Computed values

Calculations on a neutral vacancy on the cadmium sublattice (V_{Cd}) (site 2 of 2) in Mg₃Cd₂HgS₆ [Cm] (36-atom cell) with HSE06 hybrid DFT yield a calculated widest gap near the Fermi level of 2.117 eV, a calculated gap between filled and empty levels of 0.044 eV, a net spin moment of the cell of 2 μB and a largest spin moment on one atom of 0.363 μB.

When CdS (P63mc) is measured, the band gap is 2.4 eV (bulk). Calculations on cadmium sulfide [Pmmn] with HSE06 hybrid DFT yield a calculated widest gap near the Fermi level of 2.202 eV and a calculated gap between filled and empty levels of 2.202 eV.